Computed values

| Crystal | Symmetry | System | Theory | Remark | ¹⁷O NQCC [MHz] |
|---|---|---|---|---|---|
| monoclinic HfO2 | P21/c | Al on Hf's site, charge +1, spin 1, about C1 symmetry, nucleus: O with 3 Hf at 2.05 to 2.15 Å, 4.65 Å from the atom with the most spin | PBEsol on HSE06 geometries | a lower, rearranged state exists; the sign means little, as η is near 1 | -1.11 |